{"formula": "GdPd2P2", "sg": "I4/mmm", "case": "(100) surface, 8.2 Å film", "xc": "PBE", "mean distance to the nearest neighbour [Å]": 2.451, "distance between the film's outermost nuclei [Å]": 6.380, "shortest distance between two atoms [Å]": 2.172}
{"formula": "monoclinic ZrO2", "sg": "#14", "case": "(001)-oriented surface, 8.0 Å film", "xc": "PBE", "remark": "doubtful: the cells may differ in a second way, such as a distortion that only some of them made, so their differences needn't come from the stated change", "mean distance to the nearest neighbour [Å]": 2.004, "distance between the film's outermost nuclei [Å]": 7.300, "shortest distance between two atoms [Å]": 1.976}
{"formula": "SnO", "sg": "#31", "case": "2D sheet, 3 layers", "xc": "PBE+D3(BJ)", "mean distance to the nearest neighbour [Å]": 2.153, "height between the outermost atoms [Å]": 14.21, "mean spacing of the layers [Å]": 5.760}
{"formula": "fcc Th", "case": "(110)-oriented surface, 7.0 Å film", "xc": "r2SCAN", "mean distance to the nearest neighbour [Å]": 3.461, "distance between the film's outermost nuclei [Å]": 5.035, "shortest distance between two atoms [Å]": 3.461}
{"formula": "rock salt CeS", "case": "(110)-oriented surface, 22.1 Å film", "xc": "PBE", "mean distance to the nearest neighbour [Å]": 2.822, "distance between the film's outermost nuclei [Å]": 20.22, "shortest distance between two atoms [Å]": 2.733}
{"formula": "HfSe2", "sg": "P21/c", "case": "(001) surface, 13.2 Å film", "xc": "r2SCAN", "mean distance to the nearest neighbour [Å]": 2.593, "distance between the film's outermost nuclei [Å]": 12.40, "shortest distance between two atoms [Å]": 2.457}
{"formula": "InGaAlAs3", "sg": "#156", "case": "(11-20)-oriented surface, 8.2 Å film", "xc": "PBEsol", "mean distance to the nearest neighbour [Å]": 2.475, "distance between the film's outermost nuclei [Å]": 7.080, "shortest distance between two atoms [Å]": 2.437}
{"formula": "CoNiAl2", "sg": "#4", "case": "(100)-oriented surface, 9.1 Å film", "xc": "PBEsol", "mean distance to the nearest neighbour [Å]": 2.368, "distance between the film's outermost nuclei [Å]": 7.575, "shortest distance between two atoms [Å]": 2.320}
{"formula": "Ga2BSbAs2", "sg": "#156", "case": "(11-20)-oriented surface, 3.9 Å film", "xc": "r2SCAN", "mean distance to the nearest neighbour [Å]": 2.232, "distance between the film's outermost nuclei [Å]": 2.536, "shortest distance between two atoms [Å]": 2.014}
{"formula": "BiPTa2O4S4", "sg": "Cm", "case": "sheet, 1 layer", "xc": "PBE+D3(BJ)", "mean distance to the nearest neighbour [Å]": 2.068, "height between the outermost atoms [Å]": 2.769, "lattice constant a [Å]": 6.666, "lattice constant b [Å]": 12.93}
{"formula": "MoSeTe", "sg": "#160", "case": "2D sheet, 5 layers", "xc": "PBE+D3(BJ)", "mean distance to the nearest neighbour [Å]": 2.594, "height between the outermost atoms [Å]": 29.64, "mean spacing of the layers [Å]": 6.538}
{"formula": "HfZrCN", "sg": "Pmn21", "case": "(100) surface, 8.1 Å film", "xc": "PBE", "mean distance to the nearest neighbour [Å]": 2.170, "distance between the film's outermost nuclei [Å]": 6.399, "shortest distance between two atoms [Å]": 2.057}
{"formula": "WMoSi4", "sg": "#67", "case": "(110)-oriented surface, 5.9 Å film", "xc": "PBEsol", "mean distance to the nearest neighbour [Å]": 2.423, "distance between the film's outermost nuclei [Å]": 5.366, "shortest distance between two atoms [Å]": 2.332}
{"formula": "4H-SnS2", "case": "2D sheet, 3 layers", "xc": "PBE+D3(BJ)", "mean distance to the nearest neighbour [Å]": 2.583, "height between the outermost atoms [Å]": 14.66, "mean spacing of the layers [Å]": 5.845}
{"formula": "Ga3AlAs4", "sg": "#160", "case": "(11-20)-oriented surface, 4.0 Å film", "xc": "PBEsol", "mean distance to the nearest neighbour [Å]": 2.394, "distance between the film's outermost nuclei [Å]": 2.515, "shortest distance between two atoms [Å]": 2.390}
{"formula": "CdZn", "sg": "#187", "case": "(11-20)-oriented surface, 8.7 Å film", "xc": "PBE", "mean distance to the nearest neighbour [Å]": 2.741, "distance between the film's outermost nuclei [Å]": 7.934, "shortest distance between two atoms [Å]": 2.615}